SmNb4S8 (P63/mmc) was studied in r2SCAN (remark: 4f moments left out; the magnetic order is undecided), where its net moment equals 0.04 μB/atom. Within r2SCAN, LiSrLa3ZnSb2O12 (R3, No. 146) is found to have a net moment of 0.00 μB/atom. PbSc2O4 (Pnma, No. 62) was studied in r2SCAN, where its net moment equals 0.00 μB/atom. Within r²SCANh, Sr23ThHfTe7O48 (P-1, No. 2) is found to have a net moment of 0.00 μB/atom. Within r2SCAN, LiCu5As2Se8 (P-4, No. 81) is found to have a net moment of 0.00 μB/atom. Nd(NH2SO3)3·2H2O (P-1) was studied in r²SCAN+D4 (remark: 4f moments left out), where its net moment equals 0.00 μB/atom. Within r2SCAN, Nb8Si11As5 (Amm2, No. 38) is found to have a net moment of 0.00 μB/atom. RbNaGe2O5 (P2_1, No. 4) was studied in HSE06, where its net moment equals 0.00 μB/atom. Within r2SCAN, ordered Ga0.5Al0.5O (Pna2_1, No. 33) is found to have a net moment of 0.00 μB/atom. AgZn6AlTe2S6 (Pmn2_1, No. 31) was studied in r2SCAN, where its net moment equals 0.00 μB/atom. AgMg8Cd7Te16 (P-4, No. 81) was studied in r2SCAN, where its net moment equals 0.00 μB/atom. Within r2SCAN, InGa3Ge2S2 (P2221) is found to have a net moment of 0.00 μB/atom. Within r2SCAN, Co3NiAl2Si4 (P3m1, No. 156) is found to have a net moment of 0.00 μB/atom. La2BeGeO6 (Fm-3m, No. 225) was studied in r2SCAN, where its net moment equals 0.00 μB/atom. Within r²SCAN+U, NiTeO3 (Pnma) is found to have a net moment of 0.00 μB/atom. Within PBEsol, Pd5B2 (C2/c) is found to have a net moment of 0.00 μB/atom.